{"formula": "RhMnAs", "sg": "No. 129", "xc": "DFT (r2SCAN)", "E_form [eV/atom]": -0.35}
{"formula": "Ca2Bi2Se2S3", "sg": "R-3m", "xc": "DFT (r2SCAN)", "E_form [eV/atom]": -1.32}
{"formula": "Mn₃La₃Ca₂O₁₂", "sg": "No. 1", "xc": "r²SCAN+U", "E_form [eV/atom]": -2.97}
{"formula": "Pd₂BiKO₄", "sg": "No. 123", "xc": "r²SCAN+rVV10", "E_form [eV/atom]": -0.97}